monoclinic In3Ga3S2Te4 (space group #8), nanosheet, 2-layer slab by HSE06+D3 -> mean distance to the nearest neighbour 2.582 Å, height between the outermost atoms 13.90 Å, mean spacing of the layers 7.912 Å
cubic CaLa27Zr4 (space group #221) by r²SCAN -> lattice constant a 10.33 Å
NbPt6Ni2 (space group C2/m) by HSE06 -> calculated band gap 0.00 eV
CaMg5P4 (space group P-3m1) by PBEsol -> calculated band gap 1.14 eV
rhombohedral Sr2PtPd3 (space group #166), neutral platinum vacancy (VPt), calculated in a cell of 24 atoms by PBEsol -> density of states within about 0.4 eV of the Fermi level 0.467 states/eV per atom
TiMo3STe7 (space group Pm) by BEEF-vdW -> density of states within about 0.4 eV of the Fermi level 0.510 states/eV per atom
Nb8Au (space group I4/mmm), (110) surface, 13.7 Å film by r²SCAN -> work function 4.51 eV
rhombohedral Co3CuS8 (space group #148) by PBEsol+DMFT -> largest lasting moment of a d shell in the paramagnet 0.561 μB, largest instantaneous moment of a d shell 1.457 μB
orthorhombic MgSn2O5 (space group #36) by r²SCAN -> lattice constant a 3.933 Å, lattice constant b 10.27 Å, lattice constant c 10.29 Å
triclinic Zn3Sb2 (space group #2), (100) surface plane, 8.4 Å thick layer by HSE06 -> calculated band gap 0.97 eV
monoclinic LiCrBr4 (space group #10), nanosheet, 2-layer slab by vdW-DF-C09 -> mean electron mass 0.99 electron masses
Cu2SnSSe2 (space group Cmc21), (110) surface, 5.9 Å film by r²SCAN -> ionization potential 5.23 eV
Re3SnS4Te4 (space group R3m), P substituting for S (next to 3 Re), 1 in 16 by PBEsol -> density of states within about 0.4 eV of the Fermi level 0.417 states/eV per atom
tetragonal Ca4GaSb (space group #123) by r²SCAN -> density of states within about 0.4 eV of the Fermi level 0.386 states/eV per atom
triclinic CdGe2O5 (space group #2), copper replacing cadmium (CuCd), 1 in every 4 substituted by r2SCAN+rVV10 (remark: doubtful: it includes the strain energy of another functional's geometry) -> substitution energy 1.93 eV
rhombohedral LaCrAs2 (space group #166) by PBEsol -> elastic constant C12 48.02 GPa, elastic constant C13 66.49 GPa, elastic constant C33 114.0 GPa, elastic constant C44 63.62 GPa, largest spin moment on one atom 2.832 μB, Poisson's ratio (Hill average) 0.275
trigonal B3P2As (space group #156), (11-20) surface plane, 6.5 Å thick layer by r²SCAN -> ionization potential 5.81 eV
SiP, aluminum replacing silicon (AlSi) in a sheet, 1 in every 32 substituted by HSE06 (remark: doubtful) -> electron affinity 5.74 eV
orthorhombic Ca5Zn3 (space group #69), magnesium replacing zinc (MgZn) (site 2 of 3), 1 in every 12 substituted by PBEsol -> density of states within about 0.4 eV of the Fermi level 0.903 states/eV per atom
orthorhombic Mg5Si3 (space group #69), arsenic replacing silicon (AsSi) (5-fold site), 1 in every 12 substituted by HISS -> density of states within about 0.4 eV of the Fermi level 0.202 states/eV per atom
rhombohedral Na2AgSbBr6 (space group #146), iodine replacing bromine (IBr) (site 1 of 2), 1 in every 24 substituted by LDA -> calculated widest gap near the Fermi level 1.665 eV, calculated gap between filled and empty levels 1.665 eV
Zn2In3, (100) film, about 11 Å thick, with Ga for the outermost In by EV93 (remark: doubtful) -> density of states within about 0.2 eV of the Fermi level 0.464 states/eV per atom
cubic Ba2Ir3O9 (space group #197), hydrogen replacing oxygen (HO) (site 2 of 2), 1 in every 18 substituted by LDA -> density of states within about 0.4 eV of the Fermi level 0.502 states/eV per atom
tetragonal Cs2NaFeBr6 (space group #139), barium replacing cesium (BaCs), 1 in every 6 substituted by r²SCAN (remark: not the ground state) -> substitution energy -2.27 eV